First-principles data

reaction Si2H6* → 2 SiH3* on Si-terminated PtSi(011) (axes b < a < c) precovered with 17.7 Pt per nm², 1.58 nm² surface supercell by r²SCAN+rVV10//rev-vdW-DF2 (remark: the same calculation in rev-vdW-DF2 missed its lab check on clean surfaces' barriers; a bond is so stretched that an adsorbate may be little more than its pieces; only an estimate, as no saddle converged; a reactant or product has no intact minimum) -> E$_{a}$ of the reverse step, with the products adsorbed apart as the reference 3.55 eV